First-principles data

r²SCAN+rVV10 on rescaled rev-vdW-DF2 geometries gives Sc substituting for one Si atom at a depth of 5.6 Å in Si-terminated ZrSi2(021) (b > a > c, Sc off-site after relaxation) (remark: the same calculation in rev-vdW-DF2 missed its lab check on pure metals) a Sc_Si defect formation energy with chemical potentials from solid Sc and solid Si of 1.22 eV.

CCSD(T)//ωB97X-D3(BJ) gives the gas-phase dissociative ionization e⁻ + PH(NEtMe)2 → PH(NEtMe) + NEtMe⁺ (rearranged) + 2 e⁻ (remark: not checked against measurements) a thermodynamic threshold energy at 0 K of 8.11 eV.

HSE06 hybrid DFT gives a-InGaZnO (In:Ga:Zn = 10:1:1) with one O atom replaced by F (avg. over sites) (remark: a learned potential made the glass; not checked against measurements; the sites that gave a value needn't be typical; some of the neutral vacancies are shallow in r2SCAN, and may ionise in a larger cell) a Fermi level, counted upwards from the conduction band minimum, at which the ion takes two electrons and parts into a neutral O vacancy and a distant ion (charge +1) of 0.87 eV.

r²SCAN+rVV10//rev-vdW-DF2 predicts that the reaction Al(CH3)2Cl* → Al(CH3)2* + Cl* on Al-terminated θ-CuAl2(001) precovered with 3.8 (Cp) per nm² (1.83 nm² cell) (remark: the same calculation in rev-vdW-DF2 missed its lab check on clean surfaces' barriers; the surface itself rearranges; an adsorbed state may be short-lived; the barrier may be far too high, as the path may not begin at the reactant's lowest pose; the layer rearranges into a higher form than its reference, and a lower one may exist; the search may have missed a lower arrangement of the layer; only an estimate, as no saddle converged) has an ETS − EIS, with the adsorbed reactant as initial state of 1.41 eV.

RPBE//r²SCAN+rVV10 gives the reaction B2H6(g) → BH3* + BH3(g) (dissociative adsorption) at two neighbouring rebonded atoms at a step's foot (bare Si and bare Si) on otherwise H-covered Si(001)-2×1 with rebonded SB steps (4.73 nm² cell) (remark: not checked against measurements) a ΔE_ads before reaction (negative if bound) of 0.10 eV.

HSE06 hybrid DFT gives substitutional Zr on the Y site in cubic Y2O3 (Ia-3) (charge 0, spin 1/2, on the Y site with 6 O at a mean 2.28 Å, about C3 symmetry, nucleus: Y with 6 O at 2.25 to 2.32 Å, 3.5 Å from the atom with the most spin, mean of 3 alike) (remark: hardly checked against measurements for such a metal; the isotropic part lacks core polarization) an isotropic HFCC of ⁸⁹Y of -3.18 MHz and a ⁸⁹Y dipolar hyperfine coupling constant T (A∥ = A_iso + 2T) of -0.10 MHz.

r2SCAN meta-GGA gives cleavage through a sheet of Re on Rh sites in the (111) plane of Rh (Fm-3m) (4.0 Re per nm² or 1 per 4 primitive cells of the plane, neutral cell, cut between atomic planes 2.19 Å apart, with Re in the crystal before cleaving) (remark: r2SCAN probably overstates the clean faces' magnetism) a Re Bader charge of 0.61 e, a shortest rhenium-rhodium distance of 2.665 Å and a length increase ΔL perpendicular to the sheet of 0.04 Å.

B3LYP-D4/C-PCM gives TS2 for Ta–O bond cleavage in TaO(OH)2-OTaO(OH)2 (Ta2O5 cluster model) by aqueous HF2⁻ (2 further explicit waters, etchant at 1 mol/L, a path on which the metal first binds the new group; at this point: Ta-F forms) a Ta–O_LG distance (LG: leaving group) of 1.993 Å, an imaginary frequency magnitude of 61 1/cm, a Ta···F distance for the bond being formed of 3.174 Å and an entering group–reaction centre–leaving group angle of 78 deg.

r2SCAN meta-GGA gives an O atom (bonded to 1 In, 1 Ga and 1 Zn; 2.91 Å from the defect) at an O vacancy with one H 2.9 Å away (charge -1; as H on metal; the missing O was bonded to 1 Ga and 3 Zn; the metals nearest to the vacant site are Zn at 1.7 Å, Ga at 1.7 Å, Zn at 1.7 Å, Zn at 2.6 Å and Zn at 2.9 Å) in amorphous mixed oxide of indium, gallium and zinc in the atomic proportions 1:3:6 (remark: not checked against measurements; a learned potential made the glass; metals trap two of the electrons, and in HSE06 such forms are almost never as stable as charge +1; without the cell's charged background, about 0.2 eV higher per unit of positive charge; with the core hole its sign may differ) an initial-state ΔBE(O 1s) vs. the O mean in the defect-free film of -0.46 eV and an initial-state contribution to the O 1s binding energy shift, referenced to the same atom with no defect present of -0.36 eV.

optB88-vdW//rev-vdW-DF2 predicts that the reaction cyclo[C(CH3)N(CH3)SiHN(CH3)]* → SiHN(C(CH3)(NCH3))(CH3)* on Ni(111) (remark: not checked against measurements) has an energy change of the surface reaction, each species adsorbed on its own of -0.42 eV.

PBEsol on HSE06 geometries predicts that H at an interstitial site complexed with substitutional Hf on the La site in hexagonal La2O3 (P-3m1) (charge -1, spin 1/2, about Cs symmetry, nucleus: La with 7 O at 2.39 to 2.93 Å, with the most spin, mean of 2 alike) (remark: a lower, rearranged state exists; the cell is far too small for this state) has an integrated spin magnetization in the atom's Voronoi volume of 0.112 electrons.

DFT (PBEsol) predicts that (Mg, V) co-doped layered hexagonal AlN with 8.33% Mg and 4.17% V on the cation sites, layers held flat (zero stress, one Al42Mg4V2N48 special quasirandom structure (SQS)) (remark: not checked against measurements) has a relative energy with respect to the wurtzite phase of 134.6 meV per formula unit.

r²SCAN molecular dynamics predicts that the recoil ejection of H from the surface of hydroxylated β-Ga2O3(010), with 5.8 terminal OH and 5.8 bridging OH per nm² (outermost H coordinated to 1 O of the surface, one run after a 5.703 eV kick straight out along the normal, lateral cell area 1.37 nm², 0 K) has a mag. moment on the H (atomic spheres, 1.79 fs) of 0.00 μB, a mag. moment on the H (atomic spheres, 4.55 fs) of 0.28 μB, a mag. moment on the H (atomic spheres, 9.21 fs) of 0.35 μB, a mag. moment on the H (atomic spheres, 15.95 fs) of 0.38 μB and a mag. moment on the H (atomic spheres, 23.96 fs) of 0.38 μB.

rev-vdW-DF2 gives the dissociation of adsorbed HCOOH to adsorbed HCO and OH on the Ru(0001) surface with CH2CHCH2 preadsorbed at a coverage of 2.9 nm⁻² (lateral cell area: 1.02 nm²) (remark: this method missed its lab check on clean surfaces' barriers; an adsorbed state may be short-lived) a reverse activation barrier from the separately adsorbed products of 0.76 eV.

HSE06 on r²SCAN+rVV10 geometries gives a bilayer of PtSSe (S-Pt-Se from the bottom) in AbC AbC stacking (sites lettered from the bottom, anions in capitals) (remark: not checked against measurements) a calculated energy gap of 1.29 eV.

r2SCAN meta-GGA predicts that an H atom (of a hydroxyl; nearest O at 0.989 and 2.60 Å; its O has Ga at 1.91 Å (which has 5 O), Ga at 1.99 Å (5 O)) at interstitial H (charge -1; as a hydroxyl; nearest metals In at 2.4 Å, Ga at 2.4 Å, Ga at 2.5 Å, Ga at 2.8 Å and Ga at 3.1 Å) in amorphous oxide of In and Ga in the atomic ratio 1:1 (remark: such values missed their lab check, which had only other elements; a learned potential made the glass; it may ionize in a larger cell; metals trap two of the electrons, and in HSE06 such forms are almost never as stable as charge +1) has an electric quadrupole coupling constant C_Q of the ²H nucleus of 0.240 MHz and a quadrupolar asymmetry parameter ηQ of 0.01.

r2SCAN meta-GGA gives Si on Al's site next to Y on Al's site in alpha-Al2O3 (R-3c) (in its lowest form at each charge) (remark: not checked against measurements) an Ω_rel for q = -1 with EF at the valence-band maximum of 23.8 Å³, a relaxation volume in charge state -1 with the Fermi level at the conduction band minimum of 15.9 Å³, a ∂E^f/∂ε_biax, (001) plane, tensile ε > 0, q = -1, EF = VBM of -723 meV/% and a formation energy strain slope, uniaxial tension ∥ [100], q = -1, EF − E_VBM = 0 of -255 meV/%.

r2SCAN meta-GGA gives an O atom (bonded to 1 In, 1 Ga and 2 Zn; to 1 In, 1 Ga and 1 Zn without the defect; 3.12 Å from the defect) at an O vacancy holding two H (charge +2; as one H on metal and a hydroxyl; the missing O was bonded to 1 Ga and 3 Zn; nearest metals Zn at 1.9 Å, Zn at 2.0 Å, Zn at 2.3 Å, Ga at 3.1 Å and Zn at 3.4 Å) in amorphous mixed oxide of indium, gallium and zinc in the atomic proportions 2:1:3 (remark: not checked against measurements; a learned potential made the glass; without the cell's charged background, about 0.2 eV higher per unit of positive charge; with the core hole its sign may differ) an initial-state ΔBE(O 1s) vs. the O mean in the defect-free film of 0.20 eV and an initial-state contribution to the O 1s binding energy shift, referenced to the same atom with no defect present of 0.28 eV.

LAK on r²SCAN geometries gives a Ga atom (bonded to 4 O; 2.54 Å from the defect) at an O vacancy (charge +2; the missing O was bonded to 2 Ga and 1 Zn; nearest metals Ga at 2.1 Å, Zn at 2.1 Å, Ga at 2.5 Å, Zn at 2.8 Å and Ga at 3.1 Å) in amorphous oxide of Ga and Zn in the atomic ratio 2:1 (remark: such values missed their lab check; a learned potential made the glass; includes a lasting rearrangement of the glass) a ⁷¹Ga quadrupolar coupling constant C_Q of 22.5 MHz.

RPBE on rescaled r²SCAN geometries gives a single He atom inserted into amorphous Ti35Al15N50 (averaged over cells, excluding ZPE) (remark: not checked against measurements; the glass itself settled at a site, which makes this unsure; a most stable site has a host atom moved to another place, and a lower one may have been missed; a learned potential made the glass) an E_sol at the most favorable site per atom, from gaseous He of 0.79 eV.

r2SCAN meta-GGA gives Ta on Hf's site next to a vacancy of Hf in HfZrO4 (Pc) (polar orthorhombic phase, Hf and Zr in alternate (001) planes, charge -1, atom: Hf with 6 O at 2.01 to 2.22 Å, 3.9 Å from the defect) a net Bader charge on Hf in the ground state of 2.61 e and a change in Hf Bader charge relative to the perfect crystal of -0.05 e.

DD-PBE0 on HSE06 geometries gives H at an interstitial site complexed with substitutional Sc on the Hf site in monoclinic HfO2 (charge state -1, total spin 1/2, approximate point group C1) (remark: this charge is never the stable one) a spin population summed over all H atoms of 0.17 electrons, a spin population summed over all Hf atoms of 0.50 electrons, a spin population summed over all O atoms of 0.32 electrons and a spin population summed over all Sc atoms of 0.01 electrons.

r2SCAN meta-GGA gives an O atom (bonded to 3 In and 1 Zn; 3.69 Å from the defect) at interstitial H (charge +1; as a hydroxyl; nearest metals In at 2.6 Å, In at 2.7 Å, Ga at 2.7 Å, In at 2.8 Å and In at 3.0 Å) in amorphous In-Ga-Zn oxide (In:Ga:Zn = 2:1:2) (remark: such values missed their lab check; a learned potential made the glass) a ¹⁷O NMR quadrupolar coupling parameter C_Q of -3.45 MHz and a quadrupolar asymmetry parameter ηQ of 0.60.

DFT (PBEsol) gives the band of the Si-O stretch of O bonded to Ru and Si (one mode per cell) at the reacting site before the step O-H* + O-Ru(C5H5)* → (O)2Ru* + CpH (earlier: RuCp2 binds at O-H and loses Cp as CpH) on amorphous SiO2 with 4.1 OH/nm² (A_cell = 1.5 nm²) (remark: not checked against measurements; one small patch, and a learned potential made the glass) an absolute IR intensity A per cell (E-field perpendicular to the surface) of 110 km/mol.

RPBE//r²SCAN+rVV10 gives initially clean α-MoO3(010) after 1:2 replacement of oxygen by chlorine (1.5 O nm⁻² replaced) (A = 1.29 nm² per surface cell) (remark: a rebuilt layer, which a real surface needn't reach; the slab may be too thin) a change in the vacuum level from the unmodified surface, with potentials aligned deep in the slab of -0.40 eV.

harmonic transition-state theory on RPBE//rev-vdW-DF2 predicts that H2* → 2 H* on MeCp-precovered Ir(211) (2.2 MeCp nm⁻²) (lateral cell area: 1.82 nm²) (remark: the barrier may be too high, as the path starts above the reactants' lowest state; the saddle is mainly another motion than the bond's breaking) has a log10 kb (s⁻¹ per site, unit coverages) at 300 °C of 0.5 and a decadic logarithm of the reactive sticking coefficient at 300 °C in the absence of blocking by the layer of -9.0.

harmonic transition-state theory on RPBE//rev-vdW-DF2 predicts that the dissociation of adsorbed cyclo[C(CH2CH3)(SiCl)CHCHCHCH] into adsorbed EtCp and SiCl on the Co/Si-terminated (110) surface of CoSi2 has a decadic logarithm of the forward rate coefficient in s⁻¹ at 200 °C of 5.6, a decadic logarithm of the forward rate coefficient in s⁻¹ at 300 °C of 7.0, a decadic logarithm of the forward rate coefficient in s⁻¹ at 400 °C of 8.0 and a log10 kb (s⁻¹ per site, unit coverages) at 300 °C of 0.8.

HSE06 hybrid DFT gives C_O with added H near the a-SiO2/a-InGaZnO4 interface (1.2 Å deep in a-SiO2, measured from interface 1) (remark: one site in one model; a metastable level; includes a wider rearrangement of the stack; an unsure charge correction; its depth differs with its charge; this method missed its lab check) a trap energy ET − EV for the +2/+1 transition, with respect to the a-InGaZnO4 valence band of 1.53 eV.

LAK on r²SCAN geometries predicts that CdTe:Cu (F-43m, N_Cu = 4.5×10²⁰ cm⁻³, 3.12% of Cd sites) (ordered neutral dopants, r2SCAN+rVV10 lattice parameters of the pristine host, spin-orbit coupling neglected) (remark: not checked against measurements) has a free-hole density normalized to the dopant density (p/N_dop) of 1.

r²SCAN+rVV10 predicts that the removal of one surface atom as SnF4(g) on initially bare rutile SnO2(110), after replacing 4.7 O per nm² by 2 F each (1.29 nm² cell) (remark: not checked against measurements; an upper bound; sensitive to the slab's thickness) has a ΔE_removal at the most favorable site found, with any ligands drawn from the surface of 7.23 eV.

ωB97M-V//r²SCAN+rVV10 predicts that WF6 on hydroxylated MgO(111) bearing 13.1 bridging OH groups per nm² (1.09 intact molecules per nm²) (remark: not checked against measurements; at best metastable, as a reacted form is lower in r2SCAN+rVV10; a bond of the surface opens) has an adsorption energy E_ads (negative = exothermic) of -1.81 eV.

PBEsol on r²SCAN geometries gives vacancy-mediated migration of Ni in ScAl (Pm-3m) (on the Sc sublattice, in a pair with one Sc vacancy) (remark: not checked against measurements; the whole cell distorts, so it may depend on the cell's size; may not be converged with the cell's size) a solute–vacancy binding enthalpy at 0 K (positive when the pair is bound) of 0.08 eV.